We ran Boltzmann equation in r2SCAN on alpha-Al2O3 (space group R-3c) and found that its off-diagonal fraction κ_OD/κ_L at 300 K (BTE, r2SCAN) is 1.71 %, its max/min LTC anisotropy at 300 K (DFT-r2SCAN + BTE) is 1.10, its lowest principal lattice thermal conductivity at 300 K from the phonon Boltzmann equation with r2SCAN force constants is 34.67 W/m·K, its r2SCAN BTE mode-averaged phonon linewidth normalized by frequency at 300 K is 0.73 % and its avg. lattice thermal conductivity (LTC) at 300 K with the r2SCAN meta-GGA is 35.8 W/m·K. As measured, it has a thermal conductivity of 30 W/(m K) (α, 298 K). We ran Boltzmann equation in r2SCAN on MgCo2O4 (space group Pnma) and found that its off-diagonal fraction κ_OD/κ_L at 300 K (BTE, r2SCAN) is 4.56 %, its max/min LTC anisotropy at 300 K (DFT-r2SCAN + BTE) is 3.85, its lowest principal lattice thermal conductivity at 300 K from the phonon Boltzmann equation with r2SCAN force constants is 6.80 W/m·K, its r2SCAN BTE mode-averaged phonon linewidth normalized by frequency at 300 K is 1.17 % and its r2SCAN BTE lattice thermal conductivity at 300 K, averaged over x, y and z is 14.21 W/m·K. We ran Boltzmann equation in r2SCAN on RbBaSnNbO6 (space group P4/nmm) and found that its off-diagonal fraction κ_OD/κ_L at 300 K (BTE, r2SCAN) is 5.00 %, its max/min LTC anisotropy at 300 K (DFT-r2SCAN + BTE) is 1.19, its lowest principal lattice thermal conductivity at 300 K from the phonon Boltzmann equation with r2SCAN force constants is 8.94 W/m·K, its r2SCAN BTE mode-averaged phonon linewidth normalized by frequency at 300 K is 1.60 % and its avg. lattice thermal conductivity (LTC) at 300 K with the r2SCAN meta-GGA is 10.1 W/m·K. We ran Boltzmann equation in r2SCAN on Be2SnGeP4 (space group Pmn21) and found that its off-diagonal fraction κ_OD/κ_L at 300 K (BTE, r2SCAN) is 0.29 %, its max/min LTC anisotropy at 300 K (DFT-r2SCAN + BTE) is 1.67, its lowest principal lattice thermal conductivity at 300 K from the phonon Boltzmann equation with r2SCAN force constants is 26.91 W/m·K, its r2SCAN BTE mode-averaged phonon linewidth normalized by frequency at 300 K is 0.28 % and its avg. lattice thermal conductivity (LTC) at 300 K with the r2SCAN meta-GGA is 34.2 W/m·K. We ran Boltzmann equation in r2SCAN on Li2LuYFe2H12 (space group P3m1) and found that its off-diagonal fraction κ_OD/κ_L at 300 K (BTE, r2SCAN) is 3.00 %, its max/min LTC anisotropy at 300 K (DFT-r2SCAN + BTE) is 1.33, its lowest principal lattice thermal conductivity at 300 K from the phonon Boltzmann equation with r2SCAN force constants is 5.43 W/m·K, its r2SCAN average phonon linewidth-to-frequency ratio at 300 K is 3.4 % and its avg. lattice thermal conductivity (LTC) at 300 K with the r2SCAN meta-GGA is 6.62 W/m·K. We ran Boltzmann equation in r2SCAN on marcasite-type RuSb2 and found that its off-diagonal fraction κ_OD/κ_L at 300 K (BTE, r2SCAN) is 0.23 %, its max/min LTC anisotropy at 300 K (DFT-r2SCAN + BTE) is 1.06, its lowest principal lattice thermal conductivity at 300 K from the phonon Boltzmann equation with r2SCAN force constants is 23.23 W/m·K, its r2SCAN BTE mode-averaged phonon linewidth normalized by frequency at 300 K is 0.29 % and its r2SCAN BTE lattice thermal conductivity at 300 K, averaged over x, y and z is 23.89 W/m·K. We ran Boltzmann equation in r2SCAN on Zn2SiO4 phase III and found that its off-diagonal fraction κ_OD/κ_L at 300 K (BTE, r2SCAN) is 1.93 %, its max/min LTC anisotropy at 300 K (DFT-r2SCAN + BTE) is 1.43, its lowest principal lattice thermal conductivity at 300 K from the phonon Boltzmann equation with r2SCAN force constants is 8.90 W/m·K, its r2SCAN BTE mode-averaged phonon linewidth normalized by frequency at 300 K is 1.25 % and its avg. lattice thermal conductivity (LTC) at 300 K with the r2SCAN meta-GGA is 11.4 W/m·K. We ran Boltzmann equation in r2SCAN on MgZnSi2As4 (space group I-4) and found that its off-diagonal fraction κ_OD/κ_L at 300 K (BTE, r2SCAN) is 0.49 %, its max/min LTC anisotropy at 300 K (DFT-r2SCAN + BTE) is 1.00, its lowest principal lattice thermal conductivity at 300 K from the phonon Boltzmann equation with r2SCAN force constants is 16.32 W/m·K, its r2SCAN BTE mode-averaged phonon linewidth normalized by frequency at 300 K is 0.62 %, its r2SCAN BTE lattice thermal conductivity at 300 K, averaged over x, y and z is 16.33 W/m·K and its r2SCAN orientationally averaged lattice thermal conductivity κ_lat for 20 nm grains at 300 K is 3 W/m·K. When Cd2OS (space group I-42d) is calculated with Boltzmann equation in r2SCAN, the off-diagonal fraction κ_OD/κ_L at 300 K (BTE, r2SCAN) is 2.47 %, the max/min LTC anisotropy at 300 K (DFT-r2SCAN + BTE) is 1.09, the lowest principal lattice thermal conductivity at 300 K from the phonon Boltzmann equation with r2SCAN force constants is 4.96 W/m·K, the r2SCAN BTE mode-averaged phonon linewidth normalized by frequency at 300 K is 1.26 % and the avg. lattice thermal conductivity (LTC) at 300 K with the r2SCAN meta-GGA is 5.2 W/m·K. We ran Boltzmann equation in r2SCAN on Mg5ZnSb4 (space group I212121) and found that its off-diagonal fraction κ_OD/κ_L at 300 K (BTE, r2SCAN) is 15.38 %, its max/min LTC anisotropy at 300 K (DFT-r2SCAN + BTE) is 1.06, its lowest principal lattice thermal conductivity at 300 K from the phonon Boltzmann equation with r2SCAN force constants is 1.73 W/m·K, its r2SCAN BTE mode-averaged phonon linewidth normalized by frequency at 300 K is 2.16 % and its r2SCAN BTE lattice thermal conductivity at 300 K, averaged over x, y and z is 1.78 W/m·K. When RbTe2O6 (space group P6_3mc) is calculated with Boltzmann equation in r2SCAN, the off-diagonal fraction κ_OD/κ_L at 300 K (BTE, r2SCAN) is 33.49 %, the max/min LTC anisotropy at 300 K (DFT-r2SCAN + BTE) is 2.17, the lowest principal lattice thermal conductivity at 300 K from the phonon Boltzmann equation with r2SCAN force constants is 0.67 W/m·K, the r2SCAN average phonon linewidth-to-frequency ratio at 300 K is 3.2 % and the avg. lattice thermal conductivity (LTC) at 300 K with the r2SCAN meta-GGA is 1.19 W/m·K. When Ga4GeSb2Se (space group I-42m) is calculated with Boltzmann equation in r2SCAN+rVV10, the off-diagonal fraction κ_OD/κ_L at 300 K (BTE, r2SCAN) is 1.15 %, the max/min LTC anisotropy at 300 K (DFT-r2SCAN + BTE) is 1.10, the lowest principal lattice thermal conductivity at 300 K from the phonon Boltzmann equation with r2SCAN force constants is 9.36 W/m·K, the r2SCAN BTE mode-averaged phonon linewidth normalized by frequency at 300 K is 0.86 % and the r²SCAN+rVV10 κ_l,avg at T = 300 K is 9.97 W/m·K. When LaYO2(O2) (space group Cm) is calculated with Boltzmann equation in r2SCAN, the off-diagonal fraction κ_OD/κ_L at 300 K (BTE, r2SCAN) is 2.12 %, the max/min LTC anisotropy at 300 K (DFT-r2SCAN + BTE) is 1.36, the lowest principal lattice thermal conductivity at 300 K from the phonon Boltzmann equation with r2SCAN force constants is 6.91 W/m·K, the r2SCAN BTE mode-averaged phonon linewidth normalized by frequency at 300 K is 1.91 %, the r2SCAN BTE lattice thermal conductivity at 300 K, averaged over x, y and z is 8.50 W/m·K and the r2SCAN orientationally averaged lattice thermal conductivity κ_lat for 20 nm grains at 300 K is 3.5 W/m·K. When Be5PtTe6 (space group P4_2/mmc) is calculated with Boltzmann equation in r2SCAN, the off-diagonal fraction κ_OD/κ_L at 300 K (BTE, r2SCAN) is 1.35 %, the r2SCAN BTE mode-averaged phonon linewidth normalized by frequency at 300 K is 0.27 % and the avg. lattice thermal conductivity (LTC) at 300 K with the r2SCAN meta-GGA is 25.5 W/m·K. We ran Boltzmann equation in r2SCAN+rVV10 on RaGeAs2 (space group P2_1/c) and found that its off-diagonal fraction κ_OD/κ_L at 300 K (BTE, r2SCAN) is 5.98 %, its max/min LTC anisotropy at 300 K (DFT-r2SCAN + BTE) is 1.53, its lowest principal lattice thermal conductivity at 300 K from the phonon Boltzmann equation with r2SCAN force constants is 1.14 W/m·K, its r2SCAN BTE mode-averaged phonon linewidth normalized by frequency at 300 K is 1.78 % and its r²SCAN+rVV10 κ_l,avg at T = 300 K is 1.51 W/m·K. We ran Boltzmann equation in r2SCAN+rVV10 on Ba4PdAs2 (space group R-3m) and found that its off-diagonal fraction κ_OD/κ_L at 300 K (BTE, r2SCAN) is 9.96 % and its r2SCAN BTE mode-averaged phonon linewidth normalized by frequency at 300 K is 4.19 %. We ran Boltzmann equation in r2SCAN on MgZn2N2 (space group P-3m1) and found that its off-diagonal fraction κ_OD/κ_L at 300 K (BTE, r2SCAN) is 13.98 %, its max/min LTC anisotropy at 300 K (DFT-r2SCAN + BTE) is 1.05, its lowest principal lattice thermal conductivity at 300 K from the phonon Boltzmann equation with r2SCAN force constants is 3.60 W/m·K, its r2SCAN BTE mode-averaged phonon linewidth normalized by frequency at 300 K is 7.86 % and its avg. lattice thermal conductivity (LTC) at 300 K with the r2SCAN meta-GGA is 3.66 W/m·K. We ran Boltzmann equation in r2SCAN on Ga3VO7 (space group R3m) and found that its off-diagonal fraction κ_OD/κ_L at 300 K (BTE, r2SCAN) is 11.28 %, its max/min LTC anisotropy at 300 K (DFT-r2SCAN + BTE) is 1.08, its lowest principal lattice thermal conductivity at 300 K from the phonon Boltzmann equation with r2SCAN force constants is 3.92 W/m·K, its r2SCAN BTE mode-averaged phonon linewidth normalized by frequency at 300 K is 3.89 % and its avg. lattice thermal conductivity (LTC) at 300 K with the r2SCAN meta-GGA is 4.14 W/m·K. We ran Boltzmann equation in r2SCAN on beta-PrZnPO (space group R-3m) and found that its off-diagonal fraction κ_OD/κ_L at 300 K (BTE, r2SCAN) is 1.00 %, its max/min LTC anisotropy at 300 K (DFT-r2SCAN + BTE) is 1.81, its lowest principal lattice thermal conductivity at 300 K from the phonon Boltzmann equation with r2SCAN force constants is 6.37 W/m·K, its r2SCAN BTE mode-averaged phonon linewidth normalized by frequency at 300 K is 1.80 %, its r2SCAN BTE lattice thermal conductivity at 300 K, averaged over x, y and z is 9.79 W/m·K and its r2SCAN lattice thermal conductivity at 300 K for a grain size of 20 nm is 2.80 W/m·K. We ran Boltzmann equation in r2SCAN on HgTaO3 (space group I4122) and found that its off-diagonal fraction κ_OD/κ_L at 300 K (BTE, r2SCAN) is 19.30 %, its max/min LTC anisotropy at 300 K (DFT-r2SCAN + BTE) is 1.20, its lowest principal lattice thermal conductivity at 300 K from the phonon Boltzmann equation with r2SCAN force constants is 2.11 W/m·K, its r2SCAN average phonon linewidth-to-frequency ratio at 300 K is 2.4 % and its avg. lattice thermal conductivity (LTC) at 300 K with the r2SCAN meta-GGA is 2.4 W/m·K. When MgIn2P12N22 (space group Pm) is calculated with Boltzmann equation in r2SCAN, the off-diagonal fraction κ_OD/κ_L at 300 K (BTE, r2SCAN) is 4.97 %, the r2SCAN average phonon linewidth-to-frequency ratio at 300 K is 0.7 % and the r2SCAN BTE lattice thermal conductivity at 300 K, averaged over x, y and z is 9.40 W/m·K. When Cs6Rb2HfSnO8 (space group Pc) is calculated with Boltzmann equation in r2SCAN, the off-diagonal fraction κ_OD/κ_L at 300 K (BTE, r2SCAN) is 50.00 %, the max/min LTC anisotropy at 300 K (DFT-r2SCAN + BTE) is 1.14, the lowest principal lattice thermal conductivity at 300 K from the phonon Boltzmann equation with r2SCAN force constants is 0.53 W/m·K, the r2SCAN BTE mode-averaged phonon linewidth normalized by frequency at 300 K is 7.90 % and the avg. lattice thermal conductivity (LTC) at 300 K with the r2SCAN meta-GGA is 0.55 W/m·K. When Cd2ZnBe7Te10 (space group C2) is calculated with Boltzmann equation in r2SCAN+rVV10, the off-diagonal fraction κ_OD/κ_L at 300 K (BTE, r2SCAN) is 1.44 %, the lattice thermal conductivity anisotropy κ_max/κ_min at 300 K (dispersion-corrected r2SCAN) is 1.1, the minimum over directions of the lattice thermal conductivity (LTC) at 300 K using r²SCAN with a dispersion correction is 8.95 W/m·K, the mean phonon Γ/ω (r2SCAN+vdW, 300 K) is 0.6 % and the r2SCAN BTE lattice thermal conductivity at 300 K, averaged over x, y and z is 9.18 W/m·K. We ran Boltzmann equation in r2SCAN+rVV10 on MgZnSe2 (space group P-4m2) and found that its off-diagonal fraction κ_OD/κ_L at 300 K (BTE, r2SCAN) is 0.00 %, its max/min LTC anisotropy at 300 K (DFT-r2SCAN + BTE) is 1.13, its lowest principal lattice thermal conductivity at 300 K from the phonon Boltzmann equation with r2SCAN force constants is 13.99 W/m·K, its r2SCAN BTE mode-averaged phonon linewidth normalized by frequency at 300 K is 0.70 %, its r2SCAN BTE lattice thermal conductivity at 300 K, averaged over x, y and z is 15.25 W/m·K and its direction-averaged lattice thermal conductivity κ_L for 20 nm grains at 300 K from dispersion-corrected r2SCAN is 3.8 W/m·K. We ran Boltzmann equation in r2SCAN on CuVF6 (space group P-1) and found that its off-diagonal fraction κ_OD/κ_L at 300 K (BTE, r2SCAN) is 9.24 % and its r2SCAN BTE mode-averaged phonon linewidth normalized by frequency at 300 K is 3.41 %. When NaTaO2 (space group P2_1/m) is calculated with Boltzmann equation in r2SCAN, the off-diagonal fraction κ_OD/κ_L at 300 K (BTE, r2SCAN) is 1.00 %, the max/min LTC anisotropy at 300 K (DFT-r2SCAN + BTE) is 4.97, the lowest principal lattice thermal conductivity at 300 K from the phonon Boltzmann equation with r2SCAN force constants is 5.63 W/m·K, the r2SCAN BTE mode-averaged phonon linewidth normalized by frequency at 300 K is 1.30 % and the avg. lattice thermal conductivity (LTC) at 300 K with the r2SCAN meta-GGA is 17.3 W/m·K. When SnGe3O8 (space group Immm) is calculated with Boltzmann equation in r2SCAN, the off-diagonal fraction κ_OD/κ_L at 300 K (BTE, r2SCAN) is 2.00 %, the max/min LTC anisotropy at 300 K (DFT-r2SCAN + BTE) is 1.88, the lowest principal lattice thermal conductivity at 300 K from the phonon Boltzmann equation with r2SCAN force constants is 15.65 W/m·K, the r2SCAN BTE mode-averaged phonon linewidth normalized by frequency at 300 K is 1.10 % and the avg. lattice thermal conductivity (LTC) at 300 K with the r2SCAN meta-GGA is 22.7 W/m·K. We ran Boltzmann equation in r2SCAN on AgCuGa2Se4 (space group I-4) and found that its off-diagonal fraction κ_OD/κ_L at 300 K (BTE, r2SCAN) is 5.31 %, its max/min LTC anisotropy at 300 K (DFT-r2SCAN + BTE) is 1.06, its lowest principal lattice thermal conductivity at 300 K from the phonon Boltzmann equation with r2SCAN force constants is 2.10 W/m·K, its r2SCAN BTE mode-averaged phonon linewidth normalized by frequency at 300 K is 3.44 % and its avg. lattice thermal conductivity (LTC) at 300 K with the r2SCAN meta-GGA is 2.2 W/m·K. We ran Boltzmann equation in r2SCAN on Na2TaNbO4 (space group Pm) and found that its off-diagonal fraction κ_OD/κ_L at 300 K (BTE, r2SCAN) is 1.00 %, its ratio of the largest to the smallest principal lattice thermal conductivity at 300 K calculated with r2SCAN is 3.7, its minimum over directions of the r2SCAN lattice thermal conductivity (LTC) at 300 K is 6.04 W/m·K, its r2SCAN average phonon linewidth-to-frequency ratio at 300 K is 1.4 % and its r2SCAN BTE lattice thermal conductivity at 300 K, averaged over x, y and z is 14.45 W/m·K. We ran Boltzmann equation in r2SCAN on Ge9O3N10 (space group P2_1/m) and found that its off-diagonal fraction κ_OD/κ_L at 300 K (BTE, r2SCAN) is 2.02 %, its ratio of the largest to the smallest principal lattice thermal conductivity at 300 K calculated with r2SCAN is 8.2, its minimum over directions of the r2SCAN lattice thermal conductivity (LTC) at 300 K is 5.22 W/m·K, its r2SCAN average phonon linewidth-to-frequency ratio at 300 K is 0.6 % and its r2SCAN BTE lattice thermal conductivity at 300 K, averaged over x, y and z is 19.52 W/m·K. When Y2Mo4O15 (space group P2_1/c) is calculated with Boltzmann equation in r2SCAN, the off-diagonal fraction κ_OD/κ_L at 300 K (BTE, r2SCAN) is 43.27 %, the max/min LTC anisotropy at 300 K (DFT-r2SCAN + BTE) is 1.47, the lowest principal lattice thermal conductivity at 300 K from the phonon Boltzmann equation with r2SCAN force constants is 0.91 W/m·K, the r2SCAN BTE mode-averaged phonon linewidth normalized by frequency at 300 K is 5.12 % and the r2SCAN BTE lattice thermal conductivity at 300 K, averaged over x, y and z is 1.13 W/m·K. When ZnGa2GeN4 (space group I-4) is calculated with Boltzmann equation in r2SCAN, the off-diagonal fraction κ_OD/κ_L at 300 K (BTE, r2SCAN) is 0.14 %, the max/min LTC anisotropy at 300 K (DFT-r2SCAN + BTE) is 1.03, the lowest principal lattice thermal conductivity at 300 K from the phonon Boltzmann equation with r2SCAN force constants is 85.72 W/m·K, the r2SCAN BTE mode-averaged phonon linewidth normalized by frequency at 300 K is 0.32 %, the r2SCAN BTE lattice thermal conductivity at 300 K, averaged over x, y and z is 87.23 W/m·K and the r2SCAN orientationally averaged lattice thermal conductivity κ_lat for 20 nm grains at 300 K is 10.8 W/m·K.